First-principles data

We ran DD-PBE0 on HSE06 geometries on the N–F complex (N_O–Fᵢ) in alpha-quartz silica (charge -1, spin 1/2, about C1 symmetry, nucleus: O with 2 Si at 1.61 Å, 3.35 Å from the atom with the most spin) and found that its isotropic ¹⁷O hyperfine coupling a is -2.26 MHz, its axial ¹⁷O hyperfine coupling b (A∥ = a + 2b) is -0.71 MHz, its quadrupole coupling eQVzz/h of ¹⁷O is -5.67 MHz and its net spin on the atom (in its Voronoi cell) is 0.005 electrons.